At the DFT-r2SCAN level, NaSr2Ir6Be2B4 (Fddd) shows an incompressibility of 148 GPa.

At the r²SCAN+U level, SrCa3Mn8O16 (P1) shows an incompressibility of 137 GPa.

According to DFT-HSE06, Er$_2$OS$_2$ (P2$_1$/c) (remark: 4f levels left out) has a theoretical direct band gap of 3.72 eV.

At the GW (G₀W₀@r²SCAN) level, K5Mo4AsO16 (P-1) (start: r²SCAN) shows a theoretical E$_{gap}$ of 5.8 eV.

According to DFT-PBEsol, Pd15CuBeBi7 (P1) (compare: mixture) has a volume V from the PBE functional revised for solids (PBEsol) of 17.41 A^3/atom and a PBEsol formation enthalpy ΔH$_f$ at 0 K of -0.248 eV atom⁻¹.

According to r²SCANh, LiYMg$_7$Zn$_{15}$N$_{16}$ (P3m1) has a theoretical E$_{gap}$ of 1.5 eV.

At the DFT-r2SCAN level, BaLaTi$_2$N$_4$ (P4/nmm) shows an atomic volume of 15 A^3/atom.

According to DFT-r2SCAN, MoReC (P6$_3$mc) has a ΔE$_f$ of 0.0 eV atom⁻¹.

According to DFT-r2SCAN, SrMgB$_2$O$_5$ (C2/c) has a magnetic moment per atom of 0.0 μB per atom.

At the r²SCANh level, Ag$_3$PbZn$_2$O$_6$ (C2/m) shows a ΔE$_f$ of -0.8 eV atom⁻¹.

According to DFT-r2SCAN, NiAg$_4$O (R3m) has a magnetic moment per atom of 0.0 μB per atom.

At the DFT-r2SCAN level, the (001) surface of KIn6SbAs4Te2 (P-4m2) (remark: may be polar) shows a surface energy σ of 0.6 J m⁻².

According to RPBE, the (112) surface of CuSbAs2 (I-42d) (remark: relaxed again to a volume 8% larger than its try's) has an adsorption energy of COOH calculated with the RPBE functional of -0.41 eV, an adsorption energy of HCOO calculated with the RPBE functional of -0.44 eV and a COOH adsorption energy minus HCOO adsorption energy using the RPBE functional of 0.03 eV.

At the r²SCAN+rVV10 level, BeGa$_2$Te$_4$ (I$\bar{4}$) shows an incompressibility of 41 GPa.

At the DFT-r2SCAN level, RbHf$_4$Zr$_2$TiN$_8$ (R$\bar{3}$m) shows a magnetic moment per atom of 0.0 μB per atom.

According to DFT-r2SCAN, Ba$_3$ZnNb$_{32}$O$_{56}$ (Pm) has a theoretical E$_{gap}$ of 0.3 eV.

According to DFT-HSE06, cadmium silicon diphosphide (CdSiP$_2$) (Pna2$_1$) (carriers: holes) has a HSE06 hole effective mass along the lightest direction of 0.23 mₑ, a HSE06 hole effective mass along the heaviest direction of 1.41 mₑ, an assured hole density-of-states effective mass (HSE06) of 0.65 mₑ, a valence band complexity factor N$_v$*K* from HSE06 of 1.5, an assured hole complexity factor calculated with the HSE06 hybrid functional of 1.5 and a HSE06 minimum direct VB1–VB2 splitting near the VBM of 0.14 eV.

According to r²SCAN+rVV10, Ac$_3$BiS$_3$ (Cc) has a ΔE$_f$ of -2.1 eV atom⁻¹.

According to DFT-r2SCAN, MoTc2Si (Fm-3m) has a G-modulus of 109 GPa and an elastic modulus of 290 GPa.

At the r²SCAN+rVV10 level, Bi5As11O23 (P1) shows a theoretical direct band gap of 2.59 eV.

At the DFT-r2SCAN level, Rb$_2$La$_2$Ta$_2$O$_9$ (P4/mmm) shows a G-modulus of 36 GPa and an elastic modulus of 93 GPa.

At the HSEsol level, Cs16Ag7Bi8InBr48 (R-3) shows a theoretical E$_{gap}$ of 1.5 eV.

At the DFT-r2SCAN level, cadmium monouranate (CdUO$_4$) (Cmmm) shows a G-modulus of 44 GPa and an elastic modulus of 120 GPa.

At the DFT-HSE06 level, CdGa$_2$P$_4$H$_4$ (I$\bar{4}$) shows a theoretical E$_{gap}$ of 3.0 eV.

At the the study of a defect in DD-RSH-CAM (with r²SCAN's lattice and size correction) level, substitutional nitrogen on the oxygen site ($\mathrm{N_{O}}$) in CaGe$_2$O$_5$ (Pbam) shows a DD-RSH-CAM donor transition level below the conduction band minimum of 3.89 eV, a defect acceptor level above the VBM (DD-RSH-CAM) of 3.79 eV and a min(E$_T$ − E$_V$, E$_C$ − E$_T$) for the deepest defect level in DD-RSH-CAM of 2.75 eV.

At the DFT-r2SCAN level, KNaLa$_{14}$Ge$_7$Te$_8$ (R3m) shows an atomic volume of 33 A^3/atom.

According to DFT-r2SCAN, interstitial hydrogen ($\mathrm{H_{i}}$) in W$_4$Mo$_4$Re$_3$Si$_{22}$ (Cm) has a H–host binding energy for a single guest atom of -1.91 eV, a change in cell volume induced by one extra hydrogen atom of 3.7 Å3 and a change in total magnetization of the cell upon insertion of one H atom of 0.00 μ_B.

At the r²SCAN+U level, Sr$_6$MgFe$_2$WO$_{14}$ (P4) (remark: the magnetic order is undecided) shows a magnetic moment per atom of 0.3 μB per atom.

At the DFT-r2SCAN level, the (12$\bar{3}$2) face of Na$_{12}$BiNb$_3$O$_{16}$ (R3m) (remark: may be polar) shows a surface energy σ of 0.7 J m⁻².

At the DFT-r2SCAN level, the (100) face of NbFeAs (F$\bar{4}$3m) (nonmagnetic calculation) shows a surface energy σ of 2.7 J m⁻².

According to r²SCAN with spin-orbit coupling, cadmium selenogallate (CdGa$_2$Se$_4$) (R3) has a Δ$_{SO}$ (r2SCAN+SOC) of 0.336 eV, a valence-band-edge spin splitting calculated with r²SCAN of 0.000 meV, a coefficient of the k-linear term in the valence-band-edge spin splitting calculated with r2SCAN of 0.04 eV Å, a Rashba character of the spin texture around the valence band maximum in r²SCAN of 0.00 % and a r²SCAN spin-splitting energy ΔE at the CBM of 0.000 meV.

According to r²SCAN, against HSE06's band edges, As on Se's site in ZnBe3Se4 (Pmn21) has an acceptor charge transition level referenced to the VBM of 1.06 eV, a depth of the defect's deepest level from the nearer band edge of 1.06 eV, a peak position of the acceptor luminescence band of 2.41 eV and a classical barrier for nonradiative carrier capture of 3.79 eV.